Simulation summary

Ga2O3 monolayer in the α-In2Se3 structural family, in a form that is polar, but stacked as AbBaC, on its own relaxed lattice / r2SCAN+rVV10 (remark: not checked against measurements) / E − E_polar 2.29 meV per 5-atom cell
Al2Te3 monolayer in the α-In2Se3 structural family, in a form with sixfold metals and the middle anion off-centre, on the polar form's lattice / PBEsol (remark: not checked against measurements; the gap closes away from the polar form, so it's sensitive to the k-mesh) / E − E_polar 38.91 meV per 5-atom cell
Al2O3 monolayer in the α-In2Se3 structural family, six-coordinated metals, centred central anion, AbCaB sequence, ferroelectric-phase cell / HSE06 on r2SCAN+rVV10 geometries (remark: not checked against measurements) / E − E_polar 25.64 meV per 5-atom cell
AlGaSe3 quintuple layer of α-In2Se3 type (Se-Ga-Se-Al-Se from the top), reference: polar form with bottom tetrahedral metal, AbCaB configuration with both cations octahedral and the middle anion centred, at the polar form's lattice constant / r2SCAN (remark: not checked against measurements) / E − E_polar 273.29 meV per 5-atom cell
Ga2Se3 monolayer in the α-In2Se3 structural family, at +4% biaxial strain, in a form with both metals fourfold, on the polar form's lattice / r2SCAN+rVV10 (remark: not checked against measurements) / E − E_polar -43.50 meV per 5-atom cell
α-In2Se3-type monolayer In2SeTe2 (Se-In-Te-In-Te, bottom to top), reference: polar form with bottom tetrahedral metal, AbCaB configuration with both cations octahedral and the middle anion centred, at the polar form's lattice constant / r2SCAN+rVV10 (remark: not checked against measurements; rough, as the gap is nearly or fully closed) / E − E_polar 94.35 meV per 5-atom cell
α-In2Se3-structured AlInS2Se monolayer ordered S-Al-Se-In-S from its bottom face, AbCaB phase, octahedral–octahedral, middle anion central, independently optimized lattice, zero at the polar form with the fourfold cation beneath / PBEsol (remark: not checked against measurements) / E − E_polar -89.92 meV per 5-atom cell
AlInTe3 quintuple layer of α-In2Se3 type (Te-In-Te-Al-Te from the top), the polar form is the one with its fourfold metal below, lowest form kept from a search in a 1×1 cell, on the polar form's lattice, space group Cm / r2SCAN+rVV10 (remark: not checked against measurements; only roughly relaxed, and may have returned to the polar or another known form) / E − E_polar 0.00 meV per 5-atom cell / magnitude of the potential step across it 1.12 V / thickness between the outermost atomic planes 7.06 Å